Formula  Space group  Case  Method  Remark  Result
tetragonal CuMgO₂  P4/mmm  -  BLYP  -  C$_{44}$ -9.27 GPa
Sc3InBi2O4  Amm2  -  HSE06  doubtful: the cell and its end members may not have kept one structure  enthalpy of mixing ΔH$_{mix}$ from the I4/mmm end members Sc$_{2}$BiO$_{2}$ and In$_{2}$BiO$_{2}$ -9.363 meV per atom
monoclinic Rb$_{4}$HClBr$_{2}$  P2/m  -  MACE-MPA-0 (machine-learned potential)  without LO-TO splitting  highest Γ-point phonon frequency 492 cm-1
tetragonal Bi$_{2}$O$_{2}$BrI  P4mm  -  LDA  doubtful  direction-averaged hole mass m$_{h}$ (harmonic mean) 0.652 mₑ
cubic BaSrCrTaO$_{6}$  F-43m  at 4 GPa  r2SCAN  not the ground state  volume per atom 12.4 Å³ per atom
rhombohedral Pb$_{2}$AlTaO$_{6}$  R-3  -  PBEsol  -  K$_{0}$ 188 GPa
cubic ScRhFeCd  F-43m  -  HSE06  doubtful: the run may have ended in a false, metastable or unconverged electronic or spin state; without LO-TO splitting  highest Γ-point phonon frequency 272 cm-1
tetragonal K$_{2}$CaGeO$_{4}$  I-4  -  BEEF-vdW  -  volume per atom 18.5 Å³ per atom